First-principles data

Compound & Space group & Case & Theory & Remark & Result \\
\hline
CoNi$_{15}$Al$_{4}$ & P4/mmm, #123 & - & r²SCAN with spin–orbit coupling & - & MAE/V 0.16 MJ/m³; magnetocrystalline energy 0.036 meV per magnetic atom; anisotropy field 0.93 T; magnetic hardness parameter κ 1.03; upper bound on (BH)_max 38 kJ/m³ \\
HfSe$_{2}$/BiTeI vdW heterojunction & - & - & r²SCAN+rVV10 & - & interface dipole (ID) 0.047 eV \\
Ba$_{4}$Sb$_{2}$N & I4/mmm, #139 & - & r²SCAN with spin–orbit coupling & - & m$_{orb}$(N) for M ∥ c -0.021 μ_B \\
LiCaN & Pnma, #62 & holes & HSE06 with spin–orbit coupling & - & peak thermoelectric power factor per relaxation time at room temperature 18 ×10¹⁰ W/(m K² s); peak thermoelectric power factor per relaxation time at 600 K 37 ×10¹⁰ W/(m K² s); peak thermoelectric power factor per relaxation time at 900 K 42 ×10¹⁰ W/(m K² s) \\
RbGaCr2O8 & C2/m & Cr on Ga's site, in equilibrium with the phases into which the crystal would decompose & r²SCAN with HSE06 band edges & further charges may be stable & E$_{form}$ at the VBM (q = 0) 0.03 eV \\
V$_{2}$CrNi & P4/mmm, #123 & - & r²SCAN with spin–orbit coupling & - & m$_{orb}$(Cr) for M ∥ c -0.003 μ_B; orbital magnetic moment of chromium with spins along the a axis -0.003 μ_B \\
ZrCuSiP & P4/nmm & - & HSE06 with spin–orbit coupling & - & undoped thermopower S at room temperature with relaxation time inversely proportional to the DOS 7 μV/K; undoped thermopower S at 600 K with relaxation time inversely proportional to the DOS 9 μV/K \\
epsilon-bismuth oxide & - & carbon-for-oxygen substitution, site 8e, (x, y, z) = (0.13, 0.06, 0.83), μ limit with the lowest defect E$_{form}$ & r²SCAN with HSE06 band edges & further charges may be stable & E$_{form}$ at the VBM (q = +2) 0.27 eV \\
La$_{2}$Ni$_{3}$AuSn$_{4}$ & P-4m2, #115 & - & r2SCAN & - & V$_{zz}$ at the Au nucleus -6.36 ×10²¹ V/m²; quadrupole asymmetry parameter for gold 0.00 \\
HgWCl6 & C2/m & - & r²SCAN+U+rVV10 & - & V$_{zz}$ at the Hg nucleus 37.5 ×10²¹ V/m²; quadrupole asymmetry parameter for mercury 0.45; magnitude of the Hg quadrupole coupling constant 351 MHz; highest Hg NQR frequency 181 MHz; quadrupole asymmetry parameter for tungsten 0.00 \\
Ba$_{3}$AlF$_{9}$ & Pnma, #62 & titanium-for-aluminum substitution & r²SCAN with HSE06 band edges & - & ZPL energy for hole capture by the 0 charge state 4.94 eV; classical hole capture barrier (q = 0) 1.40 eV; peak photon energy emitted if hole capture by the 0 charge state is radiative 3.16 eV \\
Ru$_{4}$AlGe$_{3}$ & P4/mmm, #123 & - & r2SCAN & - & lowest unscreened intraband plasma energy over electric-field directions 5.35 eV; lowest plasmon frequency 22.77 eV; spectral width of the hyperbolic regime 0.00 eV \\